| Crystal | System | Functional | Remark | Principal ²⁹Si hyperfine value (smallest in size) [MHz] | Principal ²⁹Si hyperfine value (middle in size) [MHz] | Principal ²⁹Si hyperfine value (largest in size) [MHz] |
|---|---|---|---|---|---|---|
| Si | interstitial vanadium, charge +1, spin 2, about D2d symmetry, nucleus: Si with 4 Si at 2.33 to 2.35 Å, 4.81 Å from the atom with the most spin, mean of 4 alike | HSE06 | the ground state is unsure; the isotropic part lacks core polarization | -4.83 | -4.90 | -5.65 |